| formula | space group | method | remark | result | measured |
|---|---|---|---|---|---|
| TiMnIrAl | I-4m2 | r2SCAN | - | maximum on-site magnetic moment 3.61 μ_B; magnetic polarization J 0.00 T; magnetic energy difference ΔE = E_other − E_FM (lowest-energy other order) -184 meV per magnetic atom | - |
| CoFeSi₂ | P2₁, no. 4 | r2SCAN | - | maximum on-site magnetic moment 0.76 μ_B; magnetic polarization J 0.29 T; abs((N_↑ − N_↓)/(N_↑ + N_↓)) at E_F 29 %; magnetic energy difference ΔE = E_other − E_FM (lowest-energy other order) 18 meV per magnetic atom | - |
| LuMn26Co27 | Pm-3m | r2SCAN | - | maximum on-site magnetic moment 3.14 μ_B; magnetic polarization J 2.09 T; abs((N_↑ − N_↓)/(N_↑ + N_↓)) at E_F 73 %; magnetic energy difference ΔE = E_other − E_FM (lowest-energy other order) 28 meV per magnetic atom | - |
| Hg₂MnHf | P4/nmm, no. 129 | r2SCAN | - | maximum on-site magnetic moment 4.24 μ_B; magnetic polarization J 0.00 T; abs((N_↑ − N_↓)/(N_↑ + N_↓)) at E_F 0.00 %; magnetic energy difference ΔE = E_other − E_FM (lowest-energy other order) -6 meV per magnetic atom | - |
| Nb₆Sc₅N₁₂ | R3̄m, no. 166 | r2SCAN | the magnetic order is undecided | maximum on-site magnetic moment 0.14 μ_B; magnetic polarization J 0.03 T; abs((N_↑ − N_↓)/(N_↑ + N_↓)) at E_F 60 % | - |
| GaCr₃W₂ | P3̄m1, no. 164 | revTPSS | - | maximum on-site magnetic moment 1.23 μ_B; magnetic polarization J 0.42 T; abs((N_↑ − N_↓)/(N_↑ + N_↓)) at E_F 7 %; magnetic energy difference ΔE = E_other − E_FM (lowest-energy other order) 52 meV per magnetic atom | - |
| NbScSi | I4/mmm, no. 139 | r2SCAN | - | maximum on-site magnetic moment 0.19 μ_B; magnetic polarization J 0.00 T; abs((N_↑ − N_↓)/(N_↑ + N_↓)) at E_F 0.00 %; magnetic energy difference ΔE = E_other − E_FM (lowest-energy other order) -4.5 meV per magnetic atom | - |
| Ni₆Fe₂P | Cmmm, no. 65 | LDA | the magnetic order is undecided | maximum on-site magnetic moment 2.48 μ_B; magnetic polarization J 0.00 T; abs((N_↑ − N_↓)/(N_↑ + N_↓)) at E_F 0.00 %; magnetic energy difference ΔE = E_other − E_FM (lowest-energy other order) -1 meV per magnetic atom | - |
| GaFeNi₂ | P4/mmm, no. 123 | r2SCAN | - | maximum on-site magnetic moment 2.96 μ_B; magnetic polarization J 0.98 T; abs((N_↑ − N_↓)/(N_↑ + N_↓)) at E_F 8 %; magnetic energy difference ΔE = E_other − E_FM (lowest-energy other order) 14 meV per magnetic atom | GaFeNi2 (orthorhombic martensite): saturation moment per atom 0.792 μB (5 K) |
| Ir₃Sr₂O₈ | C2/m, no. 12 | r2SCAN+rVV10 | - | maximum on-site magnetic moment 0.40 μ_B; magnetic polarization J 0.00 T | - |
| NbCuF₈ | P2₁/c, no. 14 | r2SCAN+rVV10 | - | maximum on-site magnetic moment 1.20 μ_B; magnetic polarization J 0.00 T; magnetic energy difference ΔE = E_other − E_FM (lowest-energy other order) -41 meV per magnetic atom | - |
| Ga₃₈Co₃₉Zr₃ | P4/m, no. 83 | r2SCAN | the magnetic order is undecided | maximum on-site magnetic moment 0.89 μ_B; magnetic polarization J 0.07 T; abs((N_↑ − N_↓)/(N_↑ + N_↓)) at E_F 19 %; magnetic energy difference ΔE = E_other − E_FM (lowest-energy other order) -25 meV per magnetic atom | - |
| CrSi₂P₄ | R3m, no. 160 | r2SCAN | - | maximum on-site magnetic moment 1.83 μ_B; magnetic polarization J 0.00 T; magnetic energy difference ΔE = E_other − E_FM (lowest-energy other order) -106.8 meV per magnetic atom | - |
| Ta₅Mg₃Si₄N₁₄ | P3m1, no. 156 | r2SCAN | the magnetic order is undecided | maximum on-site magnetic moment 0.26 μ_B; magnetic polarization J 0.16 T; abs((N_↑ − N_↓)/(N_↑ + N_↓)) at E_F 55 %; magnetic energy difference ΔE = E_other − E_FM (lowest-energy other order) 0.0 meV per magnetic atom | - |
| Rh₃LiO₆ | Pnma, no. 62 | r2SCAN | the magnetic order is undecided | maximum on-site magnetic moment 0.30 μ_B; magnetic polarization J 0.00 T; abs((N_↑ − N_↓)/(N_↑ + N_↓)) at E_F 0.00 %; magnetic energy difference ΔE = E_other − E_FM (lowest-energy other order) -3 meV per magnetic atom | - |
| CoZnCsTe₃ | C222₁, no. 20 | r2SCAN+rVV10 | - | maximum on-site magnetic moment 2.13 μ_B; magnetic polarization J 0.00 T; abs((N_↑ − N_↓)/(N_↑ + N_↓)) at E_F 0.00 %; magnetic energy difference ΔE = E_other − E_FM (lowest-energy other order) -46 meV per magnetic atom | - |